Computed values

* an N dangling bond (backed by two Si) near the interface of Si3N4 on the polar faces of GaN, 4.8 Å into the amorphous Si3N4 from interface 2, the N face, (000-1), of GaN against Si3N4, total charge 0, reaction: N• + H2 → N-H + H: RPBE (remark: one path at one site in one model; not checked against measurements) forward energy barrier 0.02 eV, activation energy of the reverse reaction 0.33 eV, energy difference between final and initial states, E_f − Ei -0.31 eV
* gas-phase reaction MoCp(CO)2(NO) → MoCp(CO)(NO) + CO: r2SCAN-D4//PBE0-D3(BJ) (remark: this method missed its lab check; a ground state's spin is unsure) bond dissociation enthalpy at 298 K 237.9 kJ mol⁻¹
* germanium (100) surface in the 2×1 reconstruction with one hydrogen atom at each end of every dimer, etch step (*Ge)2(*GeH)GeH + HF(g) + NH3(g) → (*Ge)2(*GeH)GeF + H2(g) + NH3(g) (HF replacing H, with NH3 as the proton's relay), computational cell spanning 1.28 nm² in the surface plane: transition-state theory on HSE06-D3(BJ)//r2SCAN+rVV10 (remark: r2SCAN+rVV10 missed its lab check on barriers) common logarithm of the rate coefficient in s⁻¹ for crossing the barrier from the adsorbed state at 25 °C -8.6, common logarithm of the rate coefficient in s⁻¹ for crossing the barrier from the adsorbed state at 250 °C 0.6, common logarithm of the rate coefficient in s⁻¹ for crossing the barrier from the adsorbed state at 600 °C 5.5
* CuAu-I GaAlAs₂, Rh substitutional on Ga, ordered alloy: HSE06 hybrid DFT ZPL (e⁻ capture at q = 0) 1.04 eV, Franck–Condon shift for electron capture at charge 0 0.16 eV, average phonon energy ⟨ħω⟩ for electron trapping at a defect of charge 0 30 meV, HR factor S, lower limit (e⁻ capture, charge state 0) 5.5, classical barrier height Eb for radiationless electron capture at defect charge 0 1.18 eV, emission maximum assuming radiative electron capture by a center of charge 0 0.87 eV
* unpassivated, adsorbate-free Si(001) surface, 2×1, reaction SiH3CH3(g) → SiH2CH3* + H* (dissociative adsorption) at the two atoms of one dimer (bare Si and bare Si), cell cross-section 2.36 nm² parallel to the surface: rev-vdW-DF2//r2SCAN+rVV10 (remark: not checked against measurements) adsorption energy before reaction, E(adsorbed) − E(separated) -0.56 eV, energy change on going from the separated reactants to the product -2.12 eV
* amorphous mixed oxide of indium, gallium and zinc in the atomic proportions 1:1:2, O atom (bonded to 4 In; 3.65 Å from the defect) at an O vacancy (charge 0; the missing O was bonded to 2 In and 2 Zn; nearest metals Zn at 1.7 Å, In at 1.7 Å, In at 2.3 Å, Zn at 3.0 Å and Ga at 3.5 Å): LAK on r2SCAN geometries (remark: such values missed their lab check; a learned potential made the glass; the structure isn't a minimum in HSE06) ¹⁷O quadrupolar coupling constant C_Q -2.33 MHz
* amorphous SiO₂ surface bearing 4.1 OH groups per nm², reaction O-H* + RuO4 → O-RuO3(OH)* at a full inhibitor layer of acetic acid (bound by AcOH + OH* → C2H3O2* + H2O; 3.4 per nm²), cell footprint 1.45 nm²: HSE06-D3(BJ)//r2SCAN+rVV10 (remark: not checked against measurements; one patch of a glass that a learned potential made; the slab has a lower form) transition-state energy referenced to the reactants at infinite separation 1.49 eV, activation energy Ea referenced to the adsorbed state 2.07 eV, TS energy on the inhibited surface relative to that on the uninhibited surface, each at its best site 0.68 eV
* wurtzite ZnO with Al on 8.33% of the cation sites and compensating vacancies on 4.17% of the cation sites, stress-free, one quasi-random Zn42Al4O48 cell: DFT-LDA (remark: not checked against measurements) piezoelectrically stiffened longitudinal sound velocity along the c axis 6.42 km s⁻¹
* Ag_ad on free-standing ML 2H-MoS₂: r2SCAN+rVV10 (remark: not checked against measurements) E^f[D^0] with fcc Ag as the Ag reservoir 2.29 eV
* single Ru adatom on the Mo_0.75In_0.25 top layer of Mo(110): r2SCAN+rVV10 (remark: the added element's arrangement is assumed) closest Mo separation at the diffusion saddle point (lowest-barrier hop) 2.14 angstrom, zTS − z_top(clean) for the lowest-barrier hop 1.33 angstrom, Bader partial charge at the lowest-barrier hop's transition state -0.41 e, absolute Hirshfeld spin moment of the adatom at the saddle point of the easiest hop 0.00 μB
* elementary step AlH(CH₃)₂* → AlH(CH₃)* + CH₃* over the Al termination of θ-CuAl₂(001) in the presence of 6.8 preadsorbed CH₃ species per nm², 1.46 nm² of surface per periodic cell: harmonic transition-state theory on r2SCAN+rVV10//rev-vdW-DF2 (remark: the same calculation in rev-vdW-DF2 missed its lab check on clean surfaces' barriers; the saddle has no imaginary mode on a rigid slab; the surface itself rearranges; the layer rearranges into a higher form than its reference, and a lower one may exist) base-10 logarithm of the reaction probability per incident gas molecule at 300 °C, if not blocked by the layer -0.3
* reaction SiCl* → Cl* + Si* on Mo/Si-terminated tetragonal MoSi2(110): harmonic transition-state theory on RPBE//rev-vdW-DF2 (remark: an earlier saddle may be higher) log₁₀ of the forward rate constant kf (s⁻¹) at 200 °C 9.3, log₁₀ of the forward rate constant kf (s⁻¹) at 300 °C 9.8, log₁₀ of the forward rate constant kf (s⁻¹) at 400 °C 10.2, log10 of the reverse rate coefficient in s⁻¹ per surface site at 300 °C, for unit coverages of the reacting species 8.4